With rev-vdW-DF2//r²SCAN+rVV10, we obtain for the reaction O-H* + SiMe(NMe2)3 → O-SiMe(NMe2)2* + HNMe2 (first ligand exchange) on α-cristobalite SiO2(101) with 4.9 single silanols per nm² (1.63 nm² cell) (remark: not checked against measurements) an adsorption energy prior to reaction (negative values indicate binding) of -0.99 eV, a net energy change from isolated reactants to isolated products of -1.00 eV, a net energy change from isolated reactants to isolated products at the most favorable site examined of -1.28 eV, a reaction energy from isolated reactants to adsorbed products (before desorption) of -1.31 eV and a gaseous product desorption energy of 0.31 eV. Calculations on the reaction O-H* + InMe3 → O-InMe2* + CH4 (first ligand exchange) on La₂O₃ (0001) (hexagonal, hydroxylated, 10.0 OH/nm²) (periodic surface cell, 1.20 nm²) with rev-vdW-DF2//r²SCAN+rVV10 (remark: not checked against measurements) yield an adsorption energy prior to reaction, negative for binding of -1.31 eV and a reaction energy for the lowest-energy site found, between separated reactants and separated products of -1.89 eV.